First-principles data

Formula; System; Functional; Remark; Result
pristine Ru(0001); "reaction Ru(dmbd)(CO)3 → Ru(dmbd)(CO)3* (between the inhibitors; Ru(dmbd)(CO)3 = tricarbonyl(2,3-dimethylbutadiene)ruthenium) at a full inhibitor layer of (dimethylamino)trimethylsilane (bound by SiMe3(NMe2) → SiC5H14N* + ½ H2; 1.9 per nm²), cell footprint 1.57 nm²"; rev-vdW-DF2//r2SCAN+rVV10; "not checked against measurements; the inhibitors move aside, over an unknown barrier"; reaction energy from the separated reactants to the adsorbed products -2.17 eV
the reaction Rh(acac)* → Rh* + acac* on Al/Rh-terminated RhAl(110); acac: acetylacetonate; rev-vdW-DF2; this method puts whole depositions too far uphill; ΔE_rxn (species adsorbed separately) 0.26 eV
the reaction CH3CH* → CH3* + CH* on Si-terminated PtSi(011) (axes b < a < c); -; RPBE//rev-vdW-DF2; "not checked against measurements; the surface itself rearranges"; ΔE_rxn (species adsorbed separately) -0.08 eV
Mo(HCl)(NH)Cl4_ads → Mo(NH)Cl4_ads + HCl_ads on Mo2N(001) (β phase, Mo/N surface termination); -; rev-vdW-DF2; this method puts whole depositions too far uphill; ΔE_rxn (species adsorbed separately) -1.64 eV
amorphous Si3N4 surface with 4.3 NH2 nm⁻² and 4.3 NH nm⁻²; "reaction [C6H5S]* + MoCl5 → Cl* + [C6H5S]MoCl4 at a full inhibitor layer of benzenethiol (bound by PhSH + NH2* → C6H5S* + NH3; 3.4 per nm²), less one molecule per cell,, cell footprint 1.16 nm²"; optB88-vdW//r2SCAN+rVV10; "not checked against measurements; its edge-sharing tetrahedra may be unusually reactive; its electronic state is in doubt; one patch of a glass that a learned potential made; the slab has a lower form"; reaction energy from the separated reactants to the adsorbed products -1.63 eV
fluorine-passivated α-Al2O3(0001) with 15.3 fluorine atoms per nm²; ligand transfer F* + SiHCl(CH3)2 → Cl* + SiHF(CH3)2, which hands Cl to a top Al atom (originally bonded to 3 O and 3 F), simulation cell with a 1.37 nm² cross-section parallel to the surface; r2SCAN+rVV10; "not checked against measurements; a surface atom is also pulled from its site; the product has a lower form"; "energy of reaction between the separated reactants and the separated products 2.47 eV; desorption energy of the product molecule 0.90 eV"
reaction CH2CHCHC* → CHCHCHC* + H* on Si-terminated ZrSi2(021) (axes c < a < b); -; optB88-vdW//rev-vdW-DF2; not checked against measurements; ΔE_rxn (species adsorbed separately) -0.07 eV
reaction Ni(iPr-amd)* → Ni(CH3CH(CH3)NC(CH3)NC(CH3)CH3)* + H* on Al/Ni-terminated NiAl(110); iPr-amd: N,N'-diisopropylacetamidinate; RPBE//rev-vdW-DF2; this method puts whole depositions too far uphill; ΔE_rxn (species adsorbed separately) 1.10 eV
reaction RuH2(PF3)3* → RuH2(PF3)2* + PF3* on Ru/Si-terminated CsCl-type RuSi(110); -; r2SCAN+rVV10//rev-vdW-DF2; this method puts whole depositions too far uphill; ΔE_rxn (species adsorbed separately) -0.60 eV
elementary step RhF* → Rh* + F* on Rh(111) in the presence of 15.9 preadsorbed Si* per nm²; 1.01 nm² of surface per periodic cell; RPBE//rev-vdW-DF2; this method puts whole depositions too far uphill; ΔE_rxn (species adsorbed separately) -0.58 eV
hydrogen-terminated Si(001)-2×1 surface with one phosphorus atom on the nearest equivalent top-layer site that is not bonded to the reacting site; reaction H* + H* → H2(g) (recombinative desorption) at the two atoms of one dimer (Si-H and Si-H), no H bonded to P, surface unit cell of 2.36 nm²; r2SCAN+rVV10; not checked against measurements; "ΔE_rxn (separated products) 2.20 eV; ΔEr to the adsorbed product state, prior to desorption 2.16 eV; desorption energy E_des (gaseous product) 0.04 eV"
amorphous SiO2 with 4.1 OH per nm²; "reaction O-H* + MoO2Cl2 → O-MoO2Cl* + HCl at a full inhibitor layer of butyltrihydroxysilane (bound by Si(nBu)(OH)3 + H* → SiC4H11O2* + H2O; 2.8 per nm²), 1.45 nm² cell"; HSE06-D3(BJ)//r2SCAN+rVV10; "not checked against measurements; one patch of a glass that a learned potential made; the separated products may be too high; the slab has a lower form"; E(separated products) − E(separated reactants) 0.18 eV
Al(N(CH3)2)F2* → Al(N(CH3)2)F* + F* on the Al-terminated Al3Ti(110) surface; -; optB88-vdW//rev-vdW-DF2; this method puts whole depositions too far uphill; ΔE_rxn (species adsorbed separately) 0.54 eV
elementary step CH2C* + * → CHC* + H* on C54-TiSi2(111) with Si termination; -; r2SCAN+rVV10//rev-vdW-DF2; not checked against measurements; ΔE_rxn (species adsorbed separately) 0.36 eV
cyclo[CCH(O)CH2CH2CHCHCH2CH2]_ad + O_ad → cyclo[CCH(O)CH2CH2CCHCH2CH2]_ad + OH_ad on the (111) surface of Ir; -; rev-vdW-DF2; not checked against measurements; ΔE_rxn (species adsorbed separately) -0.28 eV
surface reaction WOCl_ads → WCl_ads + O_ads on single-crystal W(110); -; optB88-vdW//rev-vdW-DF2; this method puts whole depositions too far uphill; ΔE_rxn (species adsorbed separately) 0.07 eV